crystal & symmetry & theory & electron effective mass for density of states calculations [m_0] & 300 K effective density of conduction-band states N_C [per cm³] & gap to the next-higher conduction band [eV] & hole effective mass [m_0] & density-of-states mass m_d* for holes [m_0] & N_v at 300 K [per cm³] \\
\hline
CaInGaO4 & Cmcm, No. 63 & r²SCAN & 0.31 & 4.3e+18 & 2.75 & 2.5 & 5.6 & 3.3e+20 \\